We ran ωB97M-V/SMD//B3LYP-D4 with no outer waters on aqueous [MoO2F2(OH)2]³⁻ (distorted octahedral, doublet) and found that its lowest Wiberg bond order from Mo to F is 0.29, its highest Wiberg bond order from Mo to F is 0.37, its lowest Wiberg bond order from Mo to oxo is 1.38, its highest Wiberg bond order from Mo to oxo is 1.48, its lowest Wiberg bond order from Mo to hydroxide is 0.40 and its highest Wiberg bond order from Mo to hydroxide is 0.53.